| compound | symmetry | system | functional | remark | result | lab value |
|---|---|---|---|---|---|---|
| PbCdSe$_{2}$ | P6$_{3}$mc | [11$\bar{2}$0] axis strained uniaxially by -3% | DFT (PBEsol) | - | cell volume per atom 29.2 A^3/atom | - |
| Cr$_{4}$BC | I422 | -0.8% (001) biaxial strain | LDA (VWN) | - | DOS within ~0.2 eV of E$_{F}$ 0.865 states/eV per atom | - |
| Ba$_{3}$ScAlO$_{6}$ | Cmcm | - | DFT (PBEsol) | - | ΔH$_{f}$ -3.05 eV/atom | - |
| Ru$_{3}$Ni$_{3}$GeSi$_{5}$ | P4mm | - | DFT (PBEsol) | - | stiffness matrix element C33 372.0 GPa; stiffness matrix element C44 104.9 GPa; ν$_{H}$ 0.385 | - |
| FeMn$_{2}$PtNi$_{4}$ | Pmmm | - | r2SCAN+rVV10 | not the ground state | net magnetic moment μ 1.71 μ_B/atom | - |
| ordered Si$_{0.5}$Sn$_{0.5}$ | P3m1 | biaxially strained by -2.25% in the (0001) plane, cell otherwise fixed | DFT (r2SCAN) | - | mean nearest-neighbour distance 2.559 Å; shortest Si–X distance (X in the first shell) 2.558 Å; first-shell Si bond distance (max.) 2.594 Å | - |
| Sc$_{2}$Hg$_{3}$Sb$_{4}$ | P$\bar{4}$3m | +3.6% strain along the [110] axis, no transverse cell relaxation | DFT (PBEsol) | doubtful: the gap is so narrow that the bands may be inverted | directional harmonic mean hole mass ⟨1/m$_{h}$*⟩⁻¹ 0.114 m_e | - |
| HfZr$_{2}$Ag$_{3}$ | I4/mmm | - | DFT (r2SCAN) | - | cell volume per atom 19.4 A^3/atom | - |
| TaW$_{3}$S$_{7}$Se | P3m1 | - | r2SCAN+D3(BJ) | - | DOS within ~0.4 eV of E$_{F}$ 0.185 states/eV per atom | - |
| Cu$_{2}$CrSe$_{4}$ | Aem2 | - | rev-vdW-DF2 | - | DOS within ~0.4 eV of E$_{F}$ 0.589 states/eV per atom; spin polarisation near the Fermi level 24.05 %; maximum local spin moment 1.205 μ_B; energy relative to the I$\bar{4}$2m ordering 135.1 meV atom⁻¹ | - |
| wurtzite lithium chloride | - | - | DFT (LDA) | - | static dielectric constant ε$_{0}$ 4.4 | LiCl (Fm-3m): static permittivity = 11.8 (single crystal, 293 K, at 1 kHz) |
| Ru$_{3}$CuAl$_{2}$ | P3m1 | - | DFT (r2SCAN) | - | stiffness matrix element C33 408.5 GPa; stiffness matrix element C44 64.29 GPa; ν$_{H}$ 0.318; polycrystalline longitudinal sound velocity 6.149 km s⁻¹; transverse wave speed c$_{T}$ in a polycrystalline solid 3.177 km s⁻¹; elastic-constant Debye temperature T$_{D}$ 444.5 K | - |